[r2SCAN with independent particles and HSE06's gap, where absorption reaches 1 per μm] Re4Li4O7SF16 (Pm, monoclinic), gap: HSE06, wavelength: 589, thickness: 500: photon energy at α = 1 × 10⁴ cm⁻¹ = 3.04 eV
[r2SCAN with independent particles and HSE06's gap, where absorption reaches 1 per μm] CdP2O6 (I-4, tetragonal), gap: HSE06, wavelength: 589, thickness: 500: photon energy at α = 1 × 10⁴ cm⁻¹ = 6.20 eV
[r2SCAN with independent particles and HSE06's gap, where absorption reaches 1 per μm] Mg2KCsF6 (Fm-3m, cubic), gap: HSE06, wavelength: 589, thickness: 500: photon energy at α = 1 × 10⁴ cm⁻¹ = 8.93 eV
[r2SCAN+rVV10 with independent particles and HSE06's gap, where absorption reaches 1 per μm] Ga2SbP (I-42d), gap: HSE06, wavelength: 589, thickness: 500 (remark: by direct transitions alone, 0.22 eV above the indirect gap): photon energy at α = 1 × 10⁴ cm⁻¹ = 1.84 eV
[r2SCAN with independent particles and HSE06's gap, where absorption reaches 1 per μm] Sr3BN3 (P4/mmm), gap: HSE06, wavelength: 589, thickness: 500 (remark: 0.55 eV above the gap): photon energy at α = 1 × 10⁴ cm⁻¹ = 1.88 eV
[r2SCAN with independent particles and HSE06's gap, where absorption reaches 1 per μm] Al3In2Cu5O10 (P-1, triclinic), gap: HSE06, wavelength: 589, thickness: 500 (remark: by direct transitions alone, 1.42 eV above the indirect gap): photon energy at α = 1 × 10⁴ cm⁻¹ = 4.05 eV